First-principles data

| Crystal | Space group | System | Functional | Remark | Result |
|---|---|---|---|---|---|
| gaseous SiCl(NH2)⁺ | - | doublet, cation of: amidochlorosilicon | ωB97X-D3(BJ) | - | Si–Cl separation 1.966 angstrom; Si–N separation 1.643 angstrom; θ_Cl-Si-N 120 deg |
| hydroxylated MgO(111), with 13.1 bridging OH per nm² | - | band of the O-H stretch of OH bonded to three Mg (12 modes per cell), 0.9 nm² cell | PBEsol | not checked against measurements | out-of-plane IR intensity per cell 27 km/mol |
| tungsten diphosphide | Cmc2_1, orthorhombic | lattice constants a < c < b | r2SCAN + Boltzmann transport with electron-phonon scattering | this method missed its lab check | a-axis phonon-limited resistivity at 295 K 34.1 μΩ·cm; electron-phonon resistivity at 295 K along [010] 47.0 μΩ·cm; electrical resistivity due to phonon scattering at 295 K, current along c 25.9 μΩ·cm; phonon-limited ρ (295 K, from direction-averaged σ) 33.6 μΩ·cm; phonon-limited electron mean free path at 295 K, calculated as ρλ divided by the phonon-limited resistivity 13.0 nm |
| CoSi2 | Fm-3m | fluorite-type structure, in shear on (111) along [-1-12], other stresses relaxed | r2SCAN | past the first instability in r2SCAN | volumetric strain at a shear strain of 14% 0.2 %; volumetric strain at a shear strain of 17.5% 0.2 %; volumetric strain at a shear strain of 21% 0.0 %; volumetric strain at a shear strain of 24.5% -0.1 %; volumetric strain at a shear strain of 28% -0.5 %; volumetric strain at a shear strain of 31.5% -0.7 % |
| aqueous reaction of HCl with Si(NH2)2F–NHSiH3 (a molecular model of silicon nitride) to cleave the Si–N linkage | - | associative mechanism, 3 additional explicit waters, preformed etchant complex at 1 mol/L | ωB97M-V/C-PCM//B3LYP-D4 | this method missed its lab check | Gibbs free energy of the reactant complex relative to the separated reactants at 25 °C -24.4 kJ mol⁻¹; G_rel of the 1st TS (forming Si–O bond, 25 °C, zero at separated reactants) -7.4 kJ mol⁻¹; ΔG of the first intermediate (adduct) vs. separated reactants at 25 °C -38.3 kJ mol⁻¹; relative Gibbs energy of TS2 (hydrogen transfer, 25 °C, separated reactants as zero) -1.5 kJ mol⁻¹; G_rel of intermediate 2 (adduct, 25 °C, reference: reactants at infinite separation) -27.2 kJ mol⁻¹; ΔG(separated reactants → H-transfer TS3) at 25 °C -22.9 kJ mol⁻¹ |
| MgPd2 | Pnma, orthorhombic | r2SCAN-relaxed structure, b < a < c | PBEsol + Boltzmann transport with a constant relaxation time | the same calculation in r2SCAN missed its lab check on Hall coefficients for a constant mean free path; so anisotropic that a polycrystal's value can lie far from the mean | ordinary R_H (B ∥ a, B → 0, 295 K) -4.82 ×10⁻¹⁰ m³/C; low-field Hall coefficient R_0 for H ∥ b at T = 295 K -3.35 ×10⁻¹⁰ m³/C; 295 K low-field ordinary Hall coefficient (B along c, electrons negative, holes positive) -2.40 ×10⁻¹⁰ m³/C; 295 K ordinary Hall coeff. (low field, avg. over directions, − for electrons, + for holes) -3.52 ×10⁻¹⁰ m³/C |
| the aqueous cleavage of the Si-C bond of Si(OSiH3)(OH)2-CH3 (a cluster model of a low-k organosilicate) by HF | - | 3 further explicit waters, etchant at 1 mol/L, associative path | r2SCAN-D4/SMD//B3LYP-D4 | this method missed its lab check; the change with temperature is unreliable | log10(k_Eyring/s⁻¹) per bond at 80 °C with 1 mol/L etchant -10.3 |
| monoclinic HfO2 | P21/c | As on Hf's site, net spin 0 μB at charge -3 and 1 μB at charge -4 | HSE06 | one charge is never the lowest (negative U); the same atoms are lower as another defect; a lower electronic state was found; it has rearranged away from the named sites; one vibration describes it poorly; from an extrapolated curve; such barriers missed their lab check, and real ones can be far lower | nonradiative electron capture barrier in the Marcus approximation, charge state -3 before capture 0.75 eV |
| amorphous indium-gallium oxide (3:1 In:Ga) | - | In atom (neighbours O at 2.05, 2.06, 2.28, 2.34 and 2.55 Å; H at 1.88 Å; nearest metal In at 3.19 Å; 1.8 Å from the defect) at an O vacancy holding two H (charge +2; as one H on metal and a hydroxyl; the missing O was bonded to 3 In; nearest metals In at 1.8 Å, In at 2.2 Å, In at 2.3 Å, In at 3.7 Å and In at 3.7 Å) | r2SCAN ΔSCF | not checked against measurements; a learned potential made the glass; without the cell's charged background, about 0.2 eV higher per unit of positive charge | In 3d core-level binding energy shift relative to the In average in the defect-free film 0.47 eV |
| one Y atom on a free-standing 1H-WS2 monolayer with a top-bottom S vacancy pair at the closest possible separation | - | at the transition state for crossing the sheet | r2SCAN+rVV10 | - | normal distance to the central plane of the 2D layer 0.86 angstrom; Bader charge of Y 1.52 e; Hirshfeld spin moment of Y 0.04 μB; total magnetization 1 μB; r_min(Y–S) 2.67 angstrom; r_min(Y–W) 2.68 angstrom |
| P-4m2 phase of Si3Ge with arsenic substituted for 2.08% of its germanium atoms (2.5×10²⁰ dopants per cm³) | - | atomically ordered alloy, neutral dopants on a regular lattice, r2SCAN cell of the dopant-free crystal, SOC off | TASK on r2SCAN geometries | the same calculation in HSE06 missed its lab check | electron effective mass from the plasma frequency (undoped host, rigid bands, same n) 0.448 mₑ; unscreened Drude plasma frequency of the pure host with equivalent rigid-band electron doping 0.880 eV |
| gas-phase dissociative ionization e⁻ + Co(allyl)(CO) → Co(allyl) + CO⁺ + 2 e⁻ | - | - | ωB97M-V//ωB97X-D3(BJ) | not checked against measurements | thermochemical threshold at 0 K 15.90 eV |
| Si(100)-(2×1):H with one H per dimer atom | - | reaction SiH3Me → SiH2Me* + H* (opening one of the surface's Si-Si bonds; SiH3Me = methylsilane), cell footprint 1.18 nm² | ωB97M-V//r2SCAN+rVV10 | r2SCAN+rVV10 missed its lab check on barriers | barrier height measured from the adsorbed state 2.37 eV; energy of the transition state with respect to the separated reactants 2.04 eV |
| isolated Sn atom on suspended single-layer h-BN containing a hexavacancy whose 6 edge atoms are each passivated by one H | - | at the transition state for crossing the sheet | r2SCAN+rVV10 | - | deformation energy, E_def, of the 2D sheet 2.31 eV |
| the aqueous cleavage of the Si-O bond of Si(OH)F2-OSiH3 (a cluster model of SiO2) by H3PO4 with H3O⁺ | - | 3 further explicit waters, etchant at 1 mol/L, its parts already together, associative path | B3LYP-D4/C-PCM | this method missed its lab check | free energy rise between the two structures that determine the ωB97M-V barrier (25 °C) 49.8 kJ mol⁻¹ |
| the gas-phase dissociative electron attachment e⁻ + HfCl2(OMe)2 → HfCl(OMe)2 + Cl⁻ | - | - | r2SCAN-D4//ωB97X-D3(BJ) | not checked against measurements | thermochemical threshold at 0 K 1.75 eV |